Computed values

compound & symmetry & case & method & remark & result \\
\hline
ordered PbZr0.5Ti0.5O3 & R3m & Pt-for-Zr substitution & r2SCAN & the spin is unsure & Pt site-projected magnetic moment inside the PAW augmentation sphere, defect charge +2 0.50 Bohr magnetons \\
zinc blende Si0.5Ge0.5 & - & Zn interstitial defect, an ordered alloy, charge +1, spin 1/2, about Td symmetry, nucleus: Si with 4 Ge at 2.40 Å, 7.22 Å from the atom with the most spin, mean of 4 alike & r²SCAN on HSE06 geometries & - & atomic spin population (Voronoi partitioning) 0.001 electrons \\
reaction Ir(MeCp)(cod)* → Ir(cyclo[C(CH2)CHCHCHCH])(cod)* + H* on Ir(211) precovered with 1.1 (MeCp) per nm² & - & 1.82 nm² cell, cod: 1,5-cyclooctadiene & r²SCAN+rVV10//rev-vdW-DF2 & the same calculation in rev-vdW-DF2 missed its lab check on clean surfaces' barriers; it binds differently on the clean surface & transition-state energy relative to that on the clean surface, both referenced to the gas phase 0.51 eV \\
adsorbed Cl atom on TaSi2(10-12) with Si termination & - & 1.0 Cl atoms/nm², most stable site & rev-vdW-DF2 & a host atom moved far off its site & Cl z-coordinate relative to the top atoms of the clean slab (positive towards vacuum) 0.52 Å; minimum Cl–Ta interatomic distance 2.50 Å; minimum Cl–Si interatomic distance 2.73 Å; Bader charge of the chlorine atom -0.62 e \\
amorphous In-Ga-Zn oxide (In:Ga:Zn = 4:2:3) & - & O atom (bonded to 1 In and 2 Ga; 2.74 Å from the defect) at an O vacancy with one H 2.2 Å away (charge -1; as H on metal; the missing O was bonded to 2 In and 2 Ga; the metals nearest to the vacant site are In at 1.5 Å, Zn at 1.7 Å, In at 2.3 Å, Ga at 2.8 Å and Ga at 3.7 Å) & HSE06 on r²SCAN geometries & such values missed their lab check; a learned potential made the glass; metals trap two of the electrons, and in HSE06 such forms are almost never as stable as charge +1 & ¹⁷O NMR quadrupolar coupling parameter C_Q 5.49 MHz \\
Sc & P63/mmc & cleavage on the (01-12) plane, cut between atomic planes 1.29 Å apart & PBEsol on rescaled r²SCAN geometries & not checked against measurements & relaxed work of separation W_sep in the 1×1 surface cell (both surfaces combined) 2.73 J/m²; ideal work of separation W_sep to create two unrelaxed surfaces 2.86 J/m²; ideal cleavage strength (rigid separation, estimated at the opening where the r2SCAN stress peaks) 11.6 GPa \\
the reaction Al(CH3)2Cl* → Al(CH3)2* + Cl* on Al/Ni-terminated NiAl(110) precovered with 12.8 Al per nm² & - & 0.94 nm² cell & harmonic transition-state theory on optB88-vdW//rev-vdW-DF2 & the same calculation in rev-vdW-DF2 missed its lab check on clean surfaces' barriers; an adsorbed state may be short-lived; the surface itself rearranges; further bonds break past the saddle & lg(k_rev/s⁻¹) at 300 °C, site-normalised, unit coverages 10.2 \\
clean β-Ga2O3(010) surface & - & etch step *Ga + *OH + HCl(g) → *Ga-Cl + H2O(g) (HCl turning OH into H2O; once the site has reacted with 1 HCl), 1.37 nm² cell & RPBE//r²SCAN+rVV10 & not checked against measurements; includes a rearrangement after desorption; the surface is metastable, as it has a lower form & desorption energy of the gas-phase product 0.71 eV \\
gaseous RhH(CO)3 & - & name: tricarbonylhydridorhodium & binary-encounter-Bethe (BEB) theory on G0W0 levels//ωB97X-D3(BJ) & not checked against measurements & total electron ionization cross section at 70 eV 15.4 Å²; total electron ionization cross section at 100 eV 15.5 Å²; total electron ionization cross section at 200 eV 13.1 Å²; total electron ionization cross section at 500 eV 8.07 Å²; total electron ionization cross section at 1000 eV 5.00 Å² \\
MoO2I2 on (110)-oriented tetragonal MoSi2 with a mixed Mo/Si terminating layer & - & - & rev-vdW-DF2 & - & minimum bond length from adsorbed-species molybdenum to surface silicon 2.49 Å; shortest bond from adsorbate Mo to surface Mo 2.91 Å; minimum bond length from adsorbed-species iodine to surface molybdenum 2.96 Å; minimum bond length from adsorbed-species iodine to surface silicon 3.13 Å; minimum bond length from adsorbed-species oxygen to surface molybdenum 2.01 Å; longest Mo–I bond in the adsorbed species 2.88 Å \\
aqueous cleavage of the Si-H bond of SiH3-H by F⁻ with NH4⁺ & - & 3 further explicit waters, etchant at 1 mol/L, its parts already together, associative path & r²SCAN-D4/SMD//B3LYP-D4 & this method missed its lab check & ΔGRC relative to isolated reactants (T = 25 °C) 25.3 kJ/mol; Gibbs energy of activation Δ‡G for TS1 measured from the isolated reactants (formation of the Si-F bond, 25 °C) 63.7 kJ/mol; G_rel of the intermediate (adduct, 25 °C, separated reactants as reference) 51.7 kJ/mol; Gibbs free energy of TS2 (Si–H bond cleavage with H transfer) relative to the separated reactants at 25 °C 75.0 kJ/mol; Gibbs free energy of the product complex relative to the separated reactants at 25 °C -27.4 kJ/mol \\
the reaction NH3* → NH2* + H* on Ru(10-15) precovered with 1.8 (Cp) per nm² & - & 1.69 nm² cell & harmonic transition-state theory on rev-vdW-DF2 & this method missed its lab check on clean surfaces' barriers & lg(k_fwd/s⁻¹) at 200 °C 5.8; lg(k_fwd/s⁻¹) at 300 °C 7.0; lg(k_fwd/s⁻¹) at 400 °C 7.9; lg(k_rev/s⁻¹) at 300 °C, site-normalised, unit coverages 0.2 \\
HfO2 & Pca2_1 & Fe-for-Hf substitution & r²SCAN with HSE06 band edges & such peaks were too low in GaN; this method missed its lab check on levels & luminescence band maximum for radiative capture of a hole by the defect with charge -2 2.74 eV \\
layered hexagonal Al0.75Sc0.25N, held flat, with Si substituted on 6.25% of cation sites and 2.08% of cation sites left vacant for charge compensation & - & clamped to the wurtzite phase's (0001) plane at +1% biaxial strain, one quasi-random Al32Sc12Si3N48 cell & LDA & not checked against measurements & ΔE relative to the wurtzite film 181.4 meV per formula unit \\
amorphous InGaZnO_x (In/Ga/Zn molar ratio 3/2/1) & - & O atom (of a hydroxyl; neighbours Ga at 1.96 Å (which has 4 O), Zn at 2.07 Å (4 O), Ga at 2.09 Å (4 O); H at 0.980 Å; 0.98 Å from the defect) at interstitial H (charge -1; as a hydroxyl; nearest metals Ga at 2.3 Å, Ga at 2.6 Å, Zn at 2.6 Å, Ga at 2.7 Å and In at 2.9 Å) & r2SCAN & such values missed their lab check; a learned potential made the glass; it may ionize in a larger cell; metals trap two of the electrons, and in HSE06 such forms are almost never as stable as charge +1 & ¹⁷O NMR quadrupolar coupling parameter C_Q -4.74 MHz; EFG asymmetry parameter η 0.26 \\
Bi & R-3m & (10-11) surface, A7 structure, 18.7 Å slab, with a stepped cut in a cell of 9.06 × 9.80 Å at 62°, on one of the slab's two faces, for the Bi atom 1.62 Å below the outermost atom & r2SCAN & may depend on the slab's thickness & Bader effective charge Q -0.02 e; d_min(Bi-Bi) 3.031 Å \\
diffusive transport of nitrogen along the Σ3[1-10](112) symmetric tilt GB in copper (fcc) & - & - & RPBE & the same calculation in r2SCAN missed its lab check & relative stability of substitutional N (energy above the lowest-energy N state there) 0.43 eV; ΔE(N_i) relative to the most stable N state there 0.00 eV \\
ordered ZnSe0.25S0.75 & P-43m & Ni-for-Zn substitution, an ordered alloy, with the pure elements as reservoirs & HSE06 & a hybrid suits this metal reservoir poorly; not checked against measurements & defect formation energy at mid-gap 0.76 eV; most stable charge state with the Fermi level at midgap 0.00 e; charge-state 0 formation energy (EF at the VB maximum) 0.76 eV; charge-state -1 formation energy (EF at the VB maximum) 2.89 eV \\
gas-phase abstraction Ru(PhEt)(chd) + F → Ru(cyclo[C(CH2CH2)CHCHCHCHCH])(chd) + HF & - & PhEt: ethylbenzene, chd: 1,3-cyclohexadiene & PW6B95-D3(BJ)//ωB97X-D3(BJ) & the same calculation in ωB97M-V missed its lab check on activation energies & enthalpy of the doublet transition state relative to the separated reactants at 298 K -110.1 kJ/mol \\
the gas-phase protolysis SiH(CH3)3 + PH3 → CH3SiH(CH3)PH2 + CH4 & - & - & ωB97X-D3(BJ) & - & Si–P internuclear separation for the new bond in the first-listed product 2.25 Å; Mayer bond order (MBO) of the newly formed Si–P bond in the first product 1.04; Hirshfeld partial charge on the Si atom of the first product 0.30 e; length of the newly formed H–C bond in the second product 1.10 Å; H–C Mayer bond order in the second product (new bond) 1.00 \\
monoclinic ZrO2 & P2_1/c & complex of a Ca-for-Zr substitution and a Ta-for-Zr substitution, charge 0, spin 1/2, about C1 symmetry, nucleus: Ta with 7 O at 1.85 to 2.27 Å, part of the defect, 4.4 Å from the atom with the most spin & DD-PBE0 on HSE06 geometries & transition-metal guests' couplings missed their lab check; this charge is never the stable one; the isotropic part lacks core polarization & tantalum-181 axial hyperfine constant (A∥ − a)/2 -0.09 MHz \\
cubic Y2O3 & - & complex of a Ca-for-Y substitution and a Hf-for-Y substitution, charge +1, spin 1/2, on the Y site with 6 O at a mean 2.28 Å and the Y site with 6 O at a mean 2.28 Å, about C1 symmetry, nucleus: O with 3 Y at 2.24 to 2.29 Å and 1 Ca at 2.35 Å, 2.95 Å from the atom with the most spin & r²SCAN on HSE06 geometries & in a test radical the isotropic part was over 25% off the all-electron value & a_iso(¹⁷O) -4.80 MHz; ¹⁷O dipolar hyperfine coupling T (A∥ = a_iso + 2T) -6.76 MHz \\
rhombohedral LaAlO3 & R-3c & Mn-for-Al substitution, in its lowest form at each charge & DD-r²SCAN & rough, as the host's stress is far from linear; the supercell may bias an open shell's anisotropy; not checked against measurements & lowest principal value of the elastic dipole tensor for q = -1, EF = E_VBM (positive = expansive) 16.0 eV; intermediate principal double-force moment of the defect (elastic dipole, positive = expansive), charge -1, Fermi level at the top of the valence band 18.6 eV; highest principal component of the elastic dipole tensor, P_max (charge state -1, Fermi level at the valence band maximum, positive for expansion of the host) 18.6 eV \\
gaseous Cr(C2Me2)(CO)4⁻ & - & doublet, anion of: (2-butyne)tetracarbonylchromium & ωB97X-D3(BJ) & - & minimum Hirshfeld spin population of an individual coordinated CO -0.01; highest CO ligand spin population (Hirshfeld) 0.14 \\
NO on P's site in free-standing monolayer phosphorene & - & - & r²SCAN+rVV10+SOC & such values missed their lab check & charge-state transition level (0/-1) referenced to the VBM 1.57 eV; charge-state transition level (0/-1) under the CBM -0.54 eV; defect level ε(0/-1) with respect to the vacuum level -3.62 eV \\
pristine (111) facet of Ag & - & ordered monolayer of the thiol C6HF5S (R-SH → RS* + ½ H2, R = pentafluorophenyl) & BEEF-vdW on rev-vdW-DF2 geometries & this kind of calculation missed its lab check; without the metal adatoms that real thiolates bind & molecular areal density of lowest energy per molecule (candidates 2.78, 3.47 and 3.97) 2.78 molecules/nm² \\
gaseous thiophene & - & S atom (bonded to 2 C), isolated molecule & CCSD(T) with a fixed core hole on r²SCAN+rVV10 geometries & - & S 2p3/2 XPS peak shift in binding energy, referenced to S with 2 bonded H neighbours in H2S vapour -0.33 eV \\
β-phase Si3N4(10-10) with 4.5 NH2 and 4.5 NH per square nanometre and CO adsorbed on it & - & coverage 0.76 per nm², intact & r²SCAN+rVV10 & - & energy cost of deforming the surface to its adsorbed geometry 0.01 eV; E_def(adsorbate) 0.00 eV; adsorbate-slab interaction energy, excluding deformation energies -0.21 eV; change in nonlocal dispersion energy on adsorption -0.12 eV; zero-point vibrational energy difference upon adsorption 0.02 eV; highest normal-mode wavenumber of the adsorbate in the harmonic approximation 2178 cm^-1 \\
ordered Mg0.5Zn0.5O & Pmc2_1 & Ga-for-Mg substitution, an ordered alloy & HSE06 + a hydrogenic model with r²SCAN's band mass & the host's gap may be too narrow; this method missed its lab check & charge-state transition level (+1/0) referenced to the VBM 3.78 eV; charge-state transition level (+1/0) under the CBM 0.08 eV \\
shorted Hf0.5Zr0.5O2-based FeCAP (Pca21 phase, (111) orientation) with Rh(111) electrodes & - & 6 cation planes thick, ordered alloy, fcc Rh strained to fit the film, abrupt single-domain model, polarization counted from cubic fluorite, with 1/2 O removed for each outermost cation at its top interface, at the top electrode & TASK on r²SCAN+rVV10 geometries & the same calculation in r2SCAN+rVV10 missed its lab check; includes any change in the interface's bonding & switching-induced shift of the electron injection barrier (P away from minus toward the electrode) -0.09 eV \\
AlAs & F-43m & interstitial Zn at the Al core of the 30° Shockley partial, Burgers vector 1/6⟨112⟩, line along ⟨110⟩, glide plane (111), core structure: glide set, with its core atoms paired along the line, one defect per 16.1 Å of line & r2SCAN & not checked against measurements & ε(+2/0) − E_VBM in the bulk 1.06 eV \\
amorphous InGaZnO_x (In/Ga/Zn molar ratio 3/1/2) & - & O atom (bonded to 2 In and 1 Ga; 3.34 Å from the defect) at an O vacancy with one H 4.0 Å away (charge -1; as H on metal; the missing O was bonded to 2 In and 2 Zn; the metals nearest to the vacant site are In at 1.3 Å, In at 1.7 Å, In at 2.8 Å, Zn at 3.8 Å and Ga at 3.8 Å) & LAK on r²SCAN geometries & such values missed their lab check; a learned potential made the glass; metals trap two of the electrons, and in HSE06 such forms are almost never as stable as charge +1 & ¹⁷O NMR quadrupolar coupling parameter C_Q 4.51 MHz \\